Calculated properties

H at an interstitial site in amorphous InGaZnO$_4$ formed by cooling at 270 K/ps, charge state +1, present as –OH, cation shell of O: Ga (1.89 Å), Zn (2.00 Å), In (2.48 Å), second O neighbor of H at 1.56 Å by r2SCAN (remark: a learned potential made the glass; this method's wavenumbers just missed their lab check) -> harmonic O-H stretch wavenumber 2689 cm-1, O-H bond length 1.017 Å, Bader charge of H 0.63 e